orthorhombic MgTi₅Cr₆Ge₆ [Amm2], double counting: fixed, bands: pbesol, kelvin: 600; PBEsol+DMFT at 600 K with a fixed double counting; magnetic-ion contribution to the states at the poorer edge of the DMFT gap (0 if there is no gap or a wide band sets it) 0.00 %
orthorhombic Zr₂VCrAs₂ [Pmc2₁], double counting: fixed, bands: pbesol, kelvin: 600; PBEsol+DMFT at 600 K with a fixed double counting; magnetic-ion contribution to the states at the poorer edge of the DMFT gap (0 if there is no gap or a wide band sets it) 0.00 %
monoclinic In₂GeSe₄ [C2/m]; r²SCAN+rVV10; computed band gap 0.27 eV
SrAgAl [C2/m]; r²SCAN; formation energy per atom -0.29 eV per atom
orthorhombic Y₂MoN₄ [Pnma]; r²SCAN; net magnetization 0.00 Bohr magnetons per atom
tetragonal BaFe₂O₄ [I4₁/a]; r²SCAN; net magnetization 0.00 Bohr magnetons per atom
trigonal Li₃O [P3̄m1]; r²SCAN; density 1.34 g/cm^3; formation energy with respect to competing phases 13 meV atom⁻¹; E_coh 3.37 eV per atom; N(E_F) 0.12 per eV per atom
TaIr12In3B2 [R3m]; r²SCAN; bulk modulus 284 GPa
orthorhombic MnCoGe₂ [Pmn2₁]; r²SCAN; formation energy per atom -0.12 eV per atom
BiCo2GaO5 [P21/c]; r²SCAN+U+rVV10; density 6.72 g/cm^3; formation energy with respect to competing phases 45 meV atom⁻¹
monoclinic GaZr₃N₅ [C2/m]; r²SCAN; formation energy per atom -1.48 eV per atom
rhombohedral MnFeIn₂O₆ [R3m]; r²SCAN+U; mean atomic volume 11.7 Å^3/atom